DFT results

## BaAgTeF (space group P4/nmm)
DFT (r2SCAN) results
formation enthalpy: -2.20 eV per atom